Simulation summary

The F_O-Zn_Al associate in α-Al₂O₃ (R3̄c) was studied in PBE0, where its transition level above valence band (+1/0) equals 0.93 eV and its transition level above valence band (0/-2) equals 7.89 eV.

Within r2SCAN with HSE06 band edges, a C_O center in Ag₂CdO₄ (I4₁/a) is found to have a transition level above valence band (+1/0) of 1.73 eV, a transition level below conduction band (+1/0) of 0.43 eV, a transition level above valence band (0/-1) of 1.92 eV and a transition level below conduction band (0/-1) of 0.23 eV.